Simulation summary

When the band of the rock of NH2 bonded to Si (mixed with the wag of NH2 bonded to Hf and Si; the highest in wavenumber of 3 such; one mode per cell) at the reacting site after the step N-HfCl(NH2)2* + NH3 → N-Hf(NH2)3* + HCl (earlier: HfCl4 binds at N-H and loses Cl as HCl, then NH3 replaces the grafted group's Cl with NH2, releasing HCl (twice)) on NH2/NH-terminated β-Si3N4(0001) (6.0 NH2 nm⁻², 6.0 NH nm⁻²) (simulation cell of 1.5 nm²) is calculated with rev-vdW-DF2 (remark: such values missed their lab check in r2SCAN+rVV10; the product may have lower forms), the ω_harm is 957 cm^-1.

We ran PBEsol on the band of the antisymmetric Si-O stretch of O bonded to two Si (one mode per cell) at the reacting site before the step O-SiMe3* + ZrCp(NMe2)3 → O-Zr(C5H5)(NMe2)2* + SiMe3(NMe2) (earlier: SiMe3(NMe2) binds at O-H and loses NMe2 as HNMe2) on (101) surface of α-cristobalite SiO2 with 4.9 Q³ silanols/nm² (simulation cell of 1.6 nm²) (remark: such values missed their lab check in r2SCAN+rVV10) and found that its ω_harm is 1055 cm^-1.

When the band of the bend of NH bonded to three Ti (the 3rd highest in wavenumber of 3 such; 11 modes per cell) on TiN(111) slab with a full monolayer of NH at the lattice sites of the next N layer (simulation cell of 0.9 nm²) is calculated with rev-vdW-DF2 (remark: such values missed their lab check in r2SCAN+rVV10; an idealized termination), the harmonic band position averaged over modes with intensities as weights is 506 cm^-1.

We ran PBEsol on the band of the symmetric N-C stretch of CH3 bonded to N (one mode per cell) at the reacting site after the step SiMe3* → SiMe2* + Me* (earlier: SiMe3(NMe2) dissociates at its bond to NMe2) on clean (111) surface of aluminum (simulation cell of 1.1 nm²) (remark: such values missed their lab check in r2SCAN+rVV10; the product may have lower forms) and found that its ω_harm is 902 cm^-1.